{"formula": "diamond (C)", "case": "uniaxial [001] strain of +4.5%, laterally clamped", "xc": "DFT-PBEsol", "lowest optical phonon at the zone centre (negative if imaginary) [cm⁻¹]": 1225, "mean electronic relative permittivity": 5.886, "long-wavelength refractive index (mean over directions)": 2.426, "birefringence (extraordinary less ordinary index)": 0.106, "measured": "unstrained C (diamond, Fd-3m): electronic permittivity = 5.66, refractive index = 2.42 (at 514.5 nm); unstrained C (graphite, P63/mmc): size of the birefringence = 0.5 (single crystal)"}
{"formula": "In2GaAl5N8", "sg": "P3m1", "case": "-0.8% biaxial strain in the (0001) plane", "xc": "HSE06@PBE", "calculated smallest direct gap [eV]": 1.966}
{"formula": "O6Si2Zr", "sg": "C222", "xc": "DFT-r2SCAN", "calculated band gap [eV]": 5.54}
{"formula": "fluorite-type Ga2Pt", "xc": "MS2", "formation energy [eV/atom]": -0.60}
{"formula": "Sn2S2SeTe", "sg": "P3m1", "case": "on the lattice of Mo2S2SeTe", "xc": "rVV10", "remark": "without LO-TO splitting", "highest zone-center phonon [cm-1]": 359}
{"formula": "Ge4Ir3La2Mn3", "sg": "P2/m", "case": "biaxial ε_∥ = -1.5%, (001) plane", "xc": "DFT-PBE", "density of states within about 0.4 eV of the Fermi level [states/eV per atom]": 0.568, "spin polarisation near the Fermi level [%]": -41.62, "largest spin moment on one atom [μB]": 2.916}
{"formula": "NaCdP", "sg": "P63mc", "xc": "DFT-PBEsol", "volume [Å³/atom]": 25.0}
{"formula": "CuOSSr", "sg": "Pm", "case": "uniaxial [100] strain of -3%", "xc": "DFT (LDA)", "volume [Å³/atom]": 16.6}
{"formula": "HfN2W", "sg": "P-6m2", "case": "+2.4% biaxial strain in (0001), no Poisson relaxation", "xc": "DFT-PBEsol", "calculated band gap [eV]": 0.00}
{"formula": "HgMnO4Pb2", "sg": "P4/mmm", "case": "P = 5 GPa", "xc": "PET-OMat-S (machine-learned potential)", "volume [Å³/atom]": 16.2}
{"formula": "CoCu2Se4Sn", "sg": "Fmm2", "case": "+0.75% shear deformation between [100] and [010]", "xc": "DFT (LDA)", "magnetic moment [μB/atom]": 0.00}
{"formula": "LuLa4Sc3Si4", "sg": "C2/m", "case": "-0.5% uniaxial strain along [001]", "xc": "DFT-PBEsol", "longest distance from Sc to its first shell of neighbours [Å]": 3.051, "mean transverse strain [%]": 0.094}
{"formula": "In3GaO6", "sg": "R3", "case": "-2.4% biaxial strain in the (0001) plane, other dimensions held", "xc": "DFT-PBE", "electron effective mass [m_e]": 0.18}
{"formula": "AlCo2Cu2", "sg": "I4/mmm", "xc": "SCAN", "magnetic moment [μB/atom]": 0.58}
{"formula": "AlMn", "sg": "Pm-3m", "case": "+1.5% shear deformation between [110] and [001]", "xc": "DFT (LDA)", "density of states within about 0.2 eV of the Fermi level [states/eV per atom]": 1.059, "mean Fermi velocity [10⁵ m/s]": 2.722, "spin polarisation near the Fermi level [%]": -81.45, "largest spin moment on one atom [μB]": 1.690, "energy relative to the unstrained cell [meV/atom]": 1.082, "shear stress [GPa]": 1.900, "measured": "unstrained AlMn (τ, P4/mmm): ordered moment = 1.94 μB (for Mn)"}
{"formula": "BaPb3", "sg": "R-3m", "case": "biaxial ε_∥ = -2.25%, (0001) plane", "xc": "DFT-r2SCAN", "remark": "doubtful", "energy relative to the unstrained cell [meV/atom]": 7.762}